{"compound": "GdGaAl2O6", "space_group": "R3", "method": "MACE-MPA-0+D3(BJ) (machine-learned potential)", "lowest optical phonon at the zone centre (negative if imaginary) [cm⁻¹]": 116.8}